Calculations on a W interstitial (W_i) in alpha-GaN (charge +2, spin 1, about Cs symmetry, nucleus: Ga with 4 N at 1.92 to 1.97 Å, 3.29 Å from the atom with the most spin, mean of 2 alike) with PBEsol on HSE06 geometries (remark: the sign means little, as η is near 1) yield a ⁶⁹Ga quadrupole coupling constant of 12.9 MHz.